AlB7N8 (space group Amm2); LDA; electron effective mass 0.58 electron masses
Ba2CaTi3O9 (space group P-3m1); vdW-DF-C09; electron effective mass 0.55 electron masses